Simulation summary

In7As6Sb (I-4m2); PET-OMAD-S (machine-learned potential); atomic volume: 29.1 Å^3/atom
GaIn<sub>5</sub>N<sub>6</sub> (No. 156), uniaxial strain ε = +0.5% along [0001]; PET-MAD-S 1.6 (machine-learned potential); atomic volume: 14.9 Å^3/atom
TiBe<sub>3</sub> (No. 166), uniaxial strain ε = +1.6% along [11-20]; CHGNet 0.3.0 (machine-learned potential); atomic volume: 10.3 Å^3/atom
W2MoO9 (Cmmm), +1.5% uniaxial strain along [001]; SevenNet-0 (machine-learned potential); atomic volume: 14.6 Å^3/atom
Cu<sub>3</sub>YBa<sub>2</sub>O<sub>8</sub> (No. 123), (001) biaxial strain, ε = +1%; DFT (r2SCAN); atomic volume: 12.5 Å^3/atom
Au<sub>3</sub>Fe<sub>2</sub>C (No. 212); DFT (PBE); atomic volume: 14.4 Å^3/atom
AlTa<sub>3</sub>C (No. 221); SevenNet-l3i5 (machine-learned potential); atomic volume: 15.5 Å^3/atom
GeSiO<sub>4</sub> (No. 82), (001) biaxial strain, ε = +1.5%; DFT-LDA; atomic volume: 15.2 Å^3/atom
Sn<sub>3</sub>GeSe<sub>4</sub> (No. 123); DFT-LDA; atomic volume: 24.5 Å^3/atom
ZnScInO<sub>4</sub> (No. 160), uniaxial strain ε = +1% along [11-20]; DFT-LDA; atomic volume: 12.3 Å^3/atom
HfMg<sub>2</sub>GeO<sub>6</sub> (No. 146); DFT-LDA; atomic volume: 10.2 Å^3/atom
AlGa<sub>3</sub>N<sub>4</sub> (No. 156); DFT-LDA; atomic volume: 10.9 Å^3/atom